Simulation summary

alpha-Si3N4 (P31c), Fe on Si's site, on the 6c site with 4 N neighbours at a mean 1.74 Å / r²SCAN / minimum Fe–N interatomic distance in charge state +2 1.76 Å / displacement of Fe from the lattice site in charge state +2 0.14 Å / minimum Fe–N interatomic distance in charge state 0 1.83 Å / displacement of Fe from the lattice site in charge state 0 0.05 Å / minimum Fe–N interatomic distance in charge state -1 1.89 Å / displacement of Fe from the lattice site in charge state -1 0.06 Å